Computed values

Task: estimate the a search for other structures (rev-vdW-DF2, from learned potentials' guesses) result for GeAs₃Se₆ in R3, no. 146.
Answer: energy of the lowest competing structure found in a search relative to this crystal -26 meV/atom